bare Si0.5Ge0.5(100), with buckled dimers (p(2×2)), B atom (in BF2; bonded to 2 F, and to Ge of the surface) of reacted BF3 (split into BF2 (on Ge) and F (on Si)), coverage 0.82 per nm²
functional: r²SCAN ΔSCF on r²SCAN+rVV10 geometries
remark: not checked against measurements; one random arrangement of the alloy; other products may be lower
initial-state contribution to the B 1s core-level shift relative to B bonded to 3 F in gas-phase BF3: -1.04 eV

h-BN (P63/mmc), Al on B's site next to O on N's site, at the measured lattice, charge -1, atom: B with 2 N at 1.42 to 1.44 Å and 1 O at 1.43 Å, 1.4 Å from the defect
functional: r²SCAN ΔSCF
remark: such values missed their lab check, which had only other elements
initial-state B 1s binding-energy shift with respect to the pristine crystal: 0.59 eV